DFT results

## low-cristobalite SiO2(101) carrying 4.9 single (Q³) SiOH groups per 100 Å², reaction O-TaCl2(OH)2* + H2O → O-TaCl(OH)3* + HCl (co-reactant's ligand exchange; following O-H* + TaCl5 → O-TaCl4* + HCl and then O-TaCl4* + H2O → O-TaCl3(OH)* + HCl and then O-TaCl3(OH)* + H2O → O-TaCl2(OH)2* + HCl; the grafted Ta is bonded to one O and one OH of the surface), periodic cell with a 1.63 nm² cross section
transition-state theory on HSE06-D3(BJ)//r2SCAN+rVV10 results
remark: r2SCAN+rVV10 missed its lab check on barriers; the products lie above the transition state; the saddle may be that of another motion
log10 of the rate constant of crossing the barrier in s⁻¹ (from the adsorbed state, 300 °C): 6.8
log10 of the rate constant of crossing the barrier in s⁻¹ (from the adsorbed state, 400 °C): 7.7